Computed values

compound  space group  method  remark  bulk over shear modulus  longitudinal sound speed [km/s]  transverse sound speed [km/s]  mean sound speed [km/s]  Debye temperature [K]  minimum lattice thermal conductivity [W/(m K)]
KPt₂S₃  #166  r²SCAN  -  2.12  3.10  1.67  1.86  194  0.44
CuAg₂In₄  #12  r²SCAN  metallic, and in good metals electrons carry most of the heat  3.50  3.34  1.52  1.71  185  0.47
Ba₂AgZnSn₂  #187  r²SCAN  metallic, and in good metals electrons carry most of the heat  1.71  3.47  1.99  2.21  206  0.41
Ca2Au5Si2  P4/mmm  r²SCAN  metallic, and in good metals electrons carry most of the heat  8.32  3.14  1.01  1.15  128  0.40
Ti2Nb6Sn  C2/m  r²SCAN  metallic, and in good metals electrons carry most of the heat  3.22  5.24  2.46  2.76  313  0.82
thulium pentaphosphide (TmP₅)  #11  r²SCAN  -  1.47  5.56  3.32  3.68  404  0.93
AgSn2GeTe4  P2/m  r2SCAN+rVV10  metallic, and in good metals electrons carry most of the heat  2.02  3.63  1.98  2.21  217  0.46
alpha-ZrI2  P21/m  r2SCAN+rVV10  -  1.69  2.85  1.64  1.82  170  0.34
SrCa(O₂)₂  #12  r²SCAN  -  2.15  5.74  3.07  3.43  427  1.2
SrNiRhAl₅  #44  r²SCAN  metallic, and in good metals electrons carry most of the heat  1.65  5.73  3.32  3.68  418  1.0
Cu₂FeInSe₄  #121  r²SCAN  -  2.99  4.15  2.00  2.24  235  0.56
rubidium hexafluoromanganate(IV) (Rb₂MnF₆)  #225  r2SCAN+U  -  2.23  3.01  1.59  1.78  207  0.52